Simulation summary

InGaZnO<sub>4</sub> with an amorphous structure, O atom (bonded to 3 In; 1.83 Å from the defect) at interstitial H (charge -1; as a hydroxyl; nearest metals Ga at 2.5 Å, In at 2.7 Å, In at 2.9 Å, In at 2.9 Å and Zn at 3.0 Å) / r²SCAN (remark: such values missed their lab check; a learned potential made the glass; it may ionize in a larger cell; metals trap two of the electrons, and in HSE06 such forms are almost never as stable as charge +1; includes a lasting rearrangement of the glass) / ¹⁷O quadrupolar coupling constant C_Q: 3.82 MHz / quadrupole asymmetry parameter η: 0.43